Simulation summary

low-density amorphous InGaZnO4 (5.24 g/cm³), H atom (neighbours Ga at 1.57 Å (which has 3 O); nearest O at 2.75 and 2.81 Å) at an O vacancy holding one H (charge 0; as H on metal; the missing O was bonded to 2 Ga and 2 Zn; nearest metals Ga at 1.7 Å, Zn at 2.5 Å, Ga at 2.9 Å, In at 3.3 Å and Zn at 3.5 Å) by HSE06 on r2SCAN geometries (remark: a learned potential made the glass; this form is never the stable one in HSE06) -> spin-up minus spin-down s-electron count in the atomic PAW sphere 0.003 electrons
Si(111) with one H on each top Si atom, etch step (*Si)SiH(OH)2 → *SiH + Si(OH)2(g) (Si(OH)2 leaving), 1.15 nm² supercell by ωB97M-V//r2SCAN+rVV10 (remark: not checked against measurements) -> reaction energy with the adsorbed products as the final state 1.29 eV
bare Ru(0001) surface, reaction [C6H15O3Si]* + HfCp(NMe2)3 → NMe2* + [C6H15O3Si]Hf(C5H5)(NMe2)2* (HfCp(NMe2)3 = (cyclopentadienyl)tris(dimethylamido)hafnium) at a full inhibitor layer of trimethoxy(propyl)silane (bound by Si(nPr)(OMe)3 → SiC6H15O3* + ½ H2; 1.9 per nm²), surface cell area 1.57 nm² by rev-vdW-DF2//r2SCAN+rVV10 (remark: not checked against measurements; an unconfirmed saddle) -> apparent activation energy relative to the separated reactants 1.99 eV, transition-state energy relative to the adsorbed state 2.65 eV
amorphous Si46N32C26H28 (SiCN:H, [H] = 21 at.%), one Ne atom, migration bottleneck in a single cell, within a ring of 9 Si, 4 C and 5 N, nearest atom of the unperturbed glass 1.45 Å from the center, Ne–H the shortest contact at 1.82 Å by rev-vdW-DF2 on r2SCAN+rVV10 geometries (remark: not checked against measurements; the glass is a bond-switching model) -> activation energy of permeability (peak of the lowest-barrier path across the glass, gas-phase reference) 1.22 eV, diffusion energy barrier ΔE_diff (top of the easiest pathway through the glass, with the lowest-energy site as zero) 1.24 eV
freestanding (110)-oriented tetragonal HfO2 (P42/nmc) thin film with a thickness of 4 cation layers, indexed with a = 3.6 Å, b = 3.6 Å, c = 5.2 Å, 2 × (O → 2 F) per 26 Å² surface cell on each side by r2SCAN+rVV10 (remark: not checked against measurements; the film left that phase as it relaxed, and what it became depends on the search) -> ⟨M–F⟩ bond length of 2-coordinated surface F atoms 2.10 Å, mean net Bader charge of surface F coordinated to 2 metal atoms -0.74 e, ⟨M–O⟩ bond length of 3-coordinated surface O atoms 2.05 Å, mean net Bader charge of surface O coordinated to 3 metal atoms -1.28 e
OH⁻-induced splitting of the Si–N bond of the water-solvated silicon nitride cluster Si(NHSiH3)(NH2)2-NHSiH3, 3 extra explicit H2O, [etchant] = 1 M, associative pathway by LC-ωPBE-D3(BJ)/SMD//B3LYP-D4 (remark: this method missed its lab check; the change with temperature is unreliable; ωB97M-V's Si-N barriers are far below those from measured etch rates) -> common logarithm of the transition-state theory (TST) rate per bond per second in 1 molar etchant at 80 °C 1.9
CH3-terminated amorphous SiO2 (4.1 Si-CH3 nm⁻²), N atom (in a molecule with no bond to the surface; bonded to 2 C and Hf; one of 3 alike) of intact adsorbed HfCp(NMe2)3, surface coverage 0.69 nm⁻² by PBEsol ΔSCF on r2SCAN+rVV10 geometries (remark: its lab check passed, but had no case like this; one small patch, and a learned potential made the glass) -> N 1s core-level binding energy (CLBE, from the surface's pre-adsorption vacuum level, aligned to one measured peak) 402.26 eV
the Σ5 (210)[001] symmetric tilt grain boundary in bcc Mo by LAK + Landauer transport (remark: the same calculation in r2SCAN missed its lab check) -> specific resistance (resistance × area) 0.991 fΩ m², 1 − T̄ (T̄ = mean electron transmission probability) 53.6 %, Landauer G/A 0.5410 ×10¹⁵ S/m²